PBEsol on HSE06 geometries gives Si on B's site next to a vacancy of N in BN [F-43m] (charge 0, spin 1, about C3v symmetry, nucleus: B with 4 N at 1.56 to 1.58 Å, 4.66 Å from the atom with the most spin, mean of 3 alike) an isotropic ¹¹B hyperfine coupling constant of 3.00 MHz, an A_dip(¹¹B) (A∥ = A_iso + 2A_dip) of 0.54 MHz, an e²qQ/h for ¹¹B of 0.14 MHz and a local spin population from Voronoi analysis of 0.006 electrons.